CsHo2Te3 (space group #160); DFT (r2SCAN); ratio of the middle to the lowest plasma frequency 11.2
NiTh2Te6 (space group Pm); DFT (r2SCAN); ratio of the middle to the lowest plasma frequency 4.0